First-principles data

With r2SCAN+rVV10, we obtain for low-temperature GeS2 (Fdd2) (T/K = 300) a median mean free path (MFP) of heat-conducting phonons of 9.5 nm, a median group velocity vg of the heat carriers of 1.5 km/s and a median phonon scattering time for heat-carrying modes of 5.6 ps. With r²SCAN, we obtain for A15 Mo3Si (Pm-3n) (at 300 K) a median mean free path (MFP) of heat-conducting phonons of 100 nm, a median group velocity vg of the heat carriers of 3.6 km/s and a median phonon scattering time for heat-carrying modes of 28 ps.